DFT results

- MgCoSi2O6 (space group Pbca, no. 61): r²SCAN+U Mg-site V_zz -0.54 ×10²¹ V/m², η of the EFG at Mg 0.88, Mg quadrupolar coupling constant C_Q (absolute value) 2.60 MHz, highest nuclear quadrupole resonance frequency of magnesium 0.701 MHz, Co-site V_zz 8.96 ×10²¹ V/m², η of the EFG at Co 0.23
- Cs4K3Au3O2 (space group Immm, no. 71): r²SCAN O-site V_zz -2.32 ×10²¹ V/m², η of the EFG at O 0.28, O quadrupolar coupling constant C_Q (absolute value) 1.44 MHz, highest nuclear quadrupole resonance frequency of oxygen 0.424 MHz